First-principles data

Crystal, Space group, Functional, Average QTAIM atomic volume of Ba [Å³], Average QTAIM atomic volume of Rh [Å³], Average QTAIM atomic volume of Pt [Å³]
Ba2RhPt, Amm2, r2SCAN meta-GGA, 29.9, 30.8, 33.4